Calculated properties

r2SCAN run on AuGa₂/Cd₂SeTe (110) Schottky junction finished: specific interface energy γ_i = 0.55 J/m2
r²SCAN+rVV10 with HSE06 band edges run on F-43m GaP(110) on Fm-3m ThO2(110) finished: valence band offset E_v(GaP) − E_v(ThO₂) = 2.91 eV, conduction band offset E_c(GaP) − E_c(ThO₂) = -0.91 eV
r²SCAN+rVV10 with HSE06 band edges run on Ru(0001) on Ga2O3(01−12) (corundum structure) finished: barrier height Φ_Bn = 1.60 eV
r²SCAN+rVV10 run on fluorite-type NiSi₂ (110)/Co (0001) interface finished: separation between the metal and substrate slabs = 1.90 Å
r²SCAN+rVV10 run on V₂AlC (0001)/NdSF (001) finished: shortest nearest-neighbour distance across the interface = 2.34 Å, interfacial dipole = 0.25 eV
r²SCAN+rVV10 run on Sb (011̄5)/Cu₂SiSe₃ (010) (remark: this method failed a lab check: work of separation) finished: interface separation energy = 0.30 J/m2
r²SCAN with HSE06 band edges run on Rh₂Sb/Si (110) Schottky junction (remark: this method failed its lab check) finished: barrier height Φ_Bn = 0.64 eV, barrier height Φ_Bp = 0.48 eV
a dielectric-dependent hybrid + SOC run on β-Ga₂O₃–β-(Al₀.₆₂₅Ga₀.₃₇₅)₂O₃ heterointerface on a (001) β-Al₀.₅Ga₁.₅O₃ substrate (remark: this method failed a lab check: barrier for holes) finished: valence band offset E_v(β-Ga2O3) − E_v(β-(Al0.625Ga0.375)2O3) = 0.205 eV
r²SCAN+rVV10 with HSE06 band edges run on monolayer WSSe (S side down) on Nb2CS2 (remark: this method failed a lab check: a barrier's change between two contacts, against spectra) finished: barrier height Φ_Bn = 1.489 eV, barrier height Φ_Bp = 0.441 eV
r²SCAN+rVV10 run on ZrO₂ (1̄11) (baddeleyite type)/Sr (111) interface finished: separation between the metal and substrate slabs = 1.62 Å
r²SCAN+rVV10 run on Ga(010) on TiN(001) (rock salt structure) finished: work of interfacial separation per unit area = 1.20 J/m2, effective work of adhesion min(W_sep, 2γ_metal) = 1.20 J/m2, wetting angle θ = 95 deg, separation between the metal and substrate slabs = 2.66 Å
r²SCAN+rVV10 with HSE06 band edges run on Pd (100)/Ba₂ZnN₂ (001) contact (remark: this method failed a lab check: a barrier's change between two metals on one substrate) finished: barrier height Φ_Bn = 0.75 eV, barrier height Φ_Bp = 0.44 eV
r²SCAN+rVV10 run on Ag₃Sn (100)/AlGaN₂ (010) [wurtzite (10-10)] (remark: this method failed a lab check: work of separation) finished: interface separation energy = 1.58 J/m2
r²SCAN with hybrid band edges run on 4H-SiC–a-Ga₀.₉La₀.₁O₁.₀₉N₀.₂₇ interface (remark: a learned potential made the glass; this method failed a lab check: barrier for electrons) finished: CBO (Ga₀.₉La₀.₁O₁.₀₉N₀.₂₇ minus 4H-SiC) = -0.74 eV
r²SCAN+rVV10 run on Ta (110)/YNiSb (110) finished: shortest nearest-neighbour distance across the interface = 2.50 Å, interfacial dipole = 1.75 eV
r²SCAN+rVV10 with HSE06 band edges run on 1L GeS contacted by Cr (110) (remark: the sheet didn't stay whole; this method failed a lab check: a barrier's change between two contacts, against spectra) finished: barrier height Φ_Bn = 1.571 eV, barrier height Φ_Bp = 0.828 eV
r²SCAN with HSE06 band edges run on HfNi₂Si₂/Cd₂SeTe (110) Schottky junction (remark: this method failed its lab check) finished: barrier height Φ_Bn = -0.09 eV, barrier height Φ_Bp = 1.19 eV
r²SCAN+rVV10 run on P42/mnm CoGa3(100) on Fm-3m PaAs(100) finished: interface separation energy = 1.91 J/m2, shortest nearest-neighbour distance across the interface = 2.35 Å, work function of CoGa₃ minus that of PaAs = 1.01 eV
r²SCAN with HSE06 band edges run on Zr₂Pd/InAlAs₂ (110) Schottky junction (remark: this method failed its lab check) finished: barrier height Φ_Bn = 0.29 eV, barrier height Φ_Bp = 1.07 eV
r2SCAN run on PdCu₃/c-BN (001) Schottky junction finished: specific interface energy γ_i = 4.90 J/m2
r²SCAN with HSE06 band edges run on Er₃Si₅/Si (001) Schottky junction, with interfacial Pd (remark: this method failed its lab check; 4f levels left out) finished: barrier height Φ_Bn = 0.23 eV, barrier height Φ_Bp = 0.89 eV
r²SCAN+rVV10 run on PtGe (101)/Ca₃PN (110) (remark: this method failed a lab check: work of separation) finished: interface separation energy = 1.80 J/m2
a dielectric-dependent hybrid + SOC run on BaZr0.25Ti0.75O3/PbHfO3 on NdScO3(001) finished: valence band offset E_v(BaZr₀.₂₅Ti₀.₇₅O₃) − E_v(PbHfO₃) = -0.714 eV, calculated band gap E_g of BaZr₀.₂₅Ti₀.₇₅O₃ = 3.432 eV, calculated band gap E_g of PbHfO₃ = 3.099 eV
dielectric-dependent PBE0 run on Si–a-Y₀.₉Al₀.₁O₁.₅ interface (remark: a learned potential made the glass; this method failed its lab check) finished: calculated energy gap of the insulator = 5.844 eV